First-principles data

We ran DD-PBE0 on HSE06 geometries on the silicon–zirconium complex (Si_{Al}–Zr_{Al}) in wurtzite AlN in P63mc, no. 186 (charge +1, spin 1/2, about C1 symmetry, nucleus: Al with 4 N at 1.87 to 1.92 Å, 2.99 Å from the atom with the most spin) (remark: the isotropic part lacks core polarization) and found that its isotropic ²⁷Al HFCC is 24.7 MHz and its b(²⁷Al) = (A_∥ − A_iso)/2 is -0.35 MHz.

We ran DD-PBE0 on HSE06 geometries on Li on Al's site in α-Al2O3 in R-3c (charge -1, spin 1/2, about C1 symmetry, nucleus: Al with 6 O at 1.83 to 1.97 Å, 1.87 Å from the atom with the most spin) (remark: the isotropic part lacks core polarization) and found that its isotropic ²⁷Al HFCC is -24.6 MHz and its b(²⁷Al) = (A_∥ − A_iso)/2 is 1.24 MHz.